Calculated properties

formula & symmetry & system & functional & remark & result \\
\hline
amorphous indium-zinc oxide (1:5 In:Zn) & - & O atom (bonded to 1 In and 3 Zn; 3.75 Å from the defect) at interstitial H (charge -1; as a hydroxyl; nearest metals Zn at 2.3 Å, Zn at 2.3 Å, Zn at 2.6 Å, In at 2.6 Å and In at 2.6 Å) & r²SCAN & such values missed their lab check; a learned potential made the glass; metals trap two of the electrons, and in HSE06 such forms are almost never as stable as charge +1 & quadrupole coupling C_Q of ¹⁷O 1.77 MHz; field-gradient asymmetry η 0.49 \\
amorphous In-Ga-Zn oxide (In:Ga:Zn = 3:1:2) & - & Zn atom (bonded to 5 O; to 4 O without the defect; 2.78 Å from the defect) at interstitial H (charge -1; as a hydroxyl; nearest metals Ga at 2.6 Å, In at 2.7 Å, In at 2.7 Å, Zn at 2.8 Å and Zn at 2.8 Å) & LAK on r2SCAN geometries & such values missed their lab check; a learned potential made the glass; metals trap two of the electrons, and in HSE06 such forms are almost never as stable as charge +1; includes a lasting rearrangement of the glass & quadrupole coupling C_Q of ⁶⁷Zn 10.8 MHz \\
beta-Si₃N₄ & P6₃/m & complex of a N vacancy and C at the N position, at N sites with 3 Si neighbors (average 1.73 Å) and 3 Si neighbors (average 1.74 Å), spin moment 0 μB in the 0 charge state and 1 μB in the -1 charge state & r²SCAN & from an extrapolated curve; such barriers missed their lab check, and real ones can be far lower & classical capture barrier from the configuration-coordinate curves (electron capture at charge 0) 0.08 eV \\
aqueous Sc-O scission with H₃PO₄ as the etching species (Sc(OH)₂(H₂O)-OSc(OH)₂(H₂O) cluster for Sc₂O₃) & - & explicit solvation by 3 extra H2O, etchant conc. 1 M, alternate mechanism to the lowest found, via initial addition of the new ligand to the metal & PBE0-D3(BJ)/SMD//B3LYP-D4 & this method missed its lab check; a structure keeps a stray imaginary mode; the metal has fewer neighbors than in many solids, so may react far more easily than its film; the metal may hold too few waters; ωB97M-V's barriers on metals are below measured ones; forms with a further bridge, which can be much lower, were left out & Gibbs energy barrier at 25 °C (largest rise from the reactants or any minimum reached first) 49.8 kJ/mol \\